Computed values

With LAK on r2SCAN geometries, we obtain for a Ga atom (neighbours O at 1.79, 1.84, 1.87 and 1.92 Å; nearest metal Ga at 3.16 Å; 2.33 Å from the defect) at interstitial H (charge +1; as a hydroxyl; nearest metals Ga at 2.3 Å, In at 2.7 Å, In at 2.8 Å, Ga at 2.8 Å and In at 3.0 Å) in amorphous InGaZnO4 (remark: such values missed their lab check; a learned potential made the glass; the sign means little, as η is near 1) a ⁷¹Ga C_Q of -17.3 MHz and an electric field gradient asymmetry parameter of 0.98.